tin monoxide (SnO) (Pmn2₁), +0.5% uniaxial strain parallel to [001]; PBE0@PBE; calculated minimum direct band gap: 3.207 eV [lab value: unstrained SnO (P4/nmm): smallest direct gap = 2.27 eV]
lanthanum yttrium oxide (LaYO₃) (P3m1), -2.25% uniaxial strain parallel to [1-100]; GW (G₀W₀@PBE); calculated minimum direct band gap: 6.101 eV